DFT results

compound & symmetry & system & theory & remark & result \\
\hline
VNb5N3 & Cm & - & PET-OMat-S (machine-learned potential) & - & E_form -0.88 eV atom⁻¹ \\
O₂VW & R-3m, rhombohedral & - & PBEsol & - & E_form -1.55 eV atom⁻¹ \\
In₂Pd & Fm-3m, cubic & - & HSE06 & doubtful & N(E) within ~0.4 eV of E_F 0.287 states/eV per atom \\
B₂BaO₇P₂ & R-3m, rhombohedral & - & r2SCAN & - & wavenumber of the lowest-lying optical phonon at the Brillouin zone centre (negative if imaginary) 88.13 cm-1; average lattice thermal conductivity at 300 K 7.517 W m⁻¹ K⁻¹; lattice thermal conductivity perpendicular to the c axis at 300 K 10.13 W m⁻¹ K⁻¹; c-axis phonon thermal conductivity κ_ph at T = 300 K 2.300 W m⁻¹ K⁻¹; average lattice thermal conductivity of the isotopically pure crystal at 300 K 7.540 W m⁻¹ K⁻¹ \\
Ga₂S₅Sb₂Se & C2, monoclinic & - & HSE06 & - & wavenumber of the lowest-lying optical phonon at the Brillouin zone centre (negative if imaginary) 32.66 cm-1 \\
TiVCSi & Pmm2 & - & HSE06 & - & theoretical E_g 0.00 eV \\
AlCuZn & Ama2, orthorhombic & - & PBEsol & - & wavenumber of the lowest-lying optical phonon at the Brillouin zone centre (negative if imaginary) 69.79 cm-1; electron-phonon coupling constant λ 0.207; electronic mean free path ℓ at 300 K 19.38 nm \\
WV3S6Te2 & P3m1 & - & PBEsol+SOC & - & net magnetic moment μ 0.20 Bohr magnetons per atom \\
Cs₂I₄Mg & I4/mmm, tetragonal & - & r2SCAN & - & D_calc 4.046 g/cm3; nearest-neighbor distance averaged over all atoms 3.204 angstrom; lattice parameter a 5.879 angstrom; length of lattice vector c 18.95 angstrom; average distance from I to the nearest atom 2.935 angstrom \\
C₃NScSn₃ & Pm, monoclinic & - & SevenNet-0 (machine-learned potential) & - & compression modulus 141 GPa \\
Mg₂Pd₃Sb & P-3m1, trigonal & -2.4% biaxial strain in the (0001) plane & r2SCAN & - & lattice parameter a 4.437 angstrom; length of lattice vector c 5.667 angstrom; D_calc 8.414 g/cm3; nearest-neighbor distance averaged over all atoms 2.726 angstrom; shortest bond length from Mg to its first coordination sphere 2.719 angstrom; distance from magnesium to the furthest atom in its first coordination sphere 3.204 angstrom \\
HfO₆PtSr₂ & C2/m, monoclinic & - & PBEsol & - & compression modulus 180 GPa \\
BaKSb & P4/nmm, tetragonal & - & r2SCAN & - & effective mass of electrons 0.29 m_0 \\
HfIrRhSn & I-4m2, tetragonal & - & PET-OMAD-S (machine-learned potential) & - & C44 87.74 GPa; ν (Hill average) 0.319; longitudinal wave speed c_L in a polycrystal 4.562 km/s; S-wave velocity of the polycrystalline material 2.353 km/s; elastic-constant Debye temperature T_D 307.9 K \\
AlAs₄BIn₂ & Amm2, orthorhombic & +2.25% biaxial strain in the (001) plane, other dimensions held & r2SCAN+rVV10 & - & elastic strain energy 11.12 meV/atom; avg. in-plane stress (+ = tension) 3.311 GPa \\
S₄Se₂Sn₂Zr & Cm, monoclinic & - & DSH & - & theoretical E_g 1.34 eV \\
BrCl₂Cs₃H₃Rb₃ & Cm, monoclinic & - & r2SCAN & - & D_calc 3.131 g/cm3; nearest-neighbor distance averaged over all atoms 3.157 angstrom; lattice parameter a 8.033 angstrom; lattice constant b 13.90 angstrom; length of lattice vector c 8.135 angstrom; ∠(a, c) of the conventional cell 109.2 degrees \\
KNaS & P6₃/mmc, hexagonal & - & HSE06 & - & E_form -1.11 eV atom⁻¹ \\
Al₂CrNSc & P4/mmm, tetragonal & on the lattice of CrFe2ScN & HSE06 & - & theoretical E_g 0.00 eV \\
Co4S3OCl4 & P3m1 & - & r2SCAN+rVV10 & - & theoretical E_g 1.12 eV \\
SnZn & C2/m, monoclinic & - & PBEsol & - & avg. NN distance at the Zn site (12 neighbors) 3.178 angstrom \\
BaMgAl2Si & Imm2 & - & SCAN & - & N(E) within ~0.2 eV of E_F 0.259 states/eV per atom \\
CoAuBi3 & P21/m & - & PBEsol & - & elastic-constant Debye temperature T_D 150.7 K \\
Au2N2C2SO & Pm & - & rVV10 & - & theoretical E_g 1.55 eV \\